LaCu3Al2 [Cmmm]
functional: DFT (r2SCAN)
r2SCAN square-wire resistivity ρ (w = 8 nm, T = 300 K): 23.0 μΩ·cm

Ca2MgPt2 [Immm]
functional: DFT (PBEsol)
room-temperature resistivity: 9.1 μΩ·cm

RbSrAu2Sb2 [P-3m1]
functional: phonons alone in r2SCAN, at 300 K
r2SCAN electron mean free path at 300 K: 18.3 nm

ScTlOF2 [P4/mmm]
functional: DFT (PBEsol)
remark: without LO-TO splitting
highest phonon wavenumber at q = 0 (without LO–TO splitting): 390 cm⁻¹